gas-phase ion-pair formation e⁻ + CuCl(C2Me2) → Cu(C2Me2)⁺ + Cl⁻ + e⁻, C2Me2: 2-butyne by CCSD(T)//ωB97X-D3(BJ) (remark: not checked against measurements) → minimum energy thermochemically required for the reaction at 0 K 7.32 eV
β-Ga2O3 (space group #12), Li_Ga-N_O pair, charge +1, spin 1, on the Ga site with 4 O at a mean 1.84 Å and the O site with 3 Ga at a mean 1.91 Å, about C1 symmetry, nucleus: Li with 3 O at 1.76 to 1.92 Å and 1 N at 2.36 Å, part of the defect, 2.36 Å from the atom with the most spin by r²SCAN on HSE06 geometries → isotropic hyperfine constant a(⁷Li) 1.14 MHz, anisotropic ⁷Li hyperfine constant b (A∥ = a + 2b) 2.00 MHz, ⁷Li quadrupolar coupling constant CQ 0.42 MHz, net unpaired spin inside the atomic Voronoi polyhedron 0.009 electrons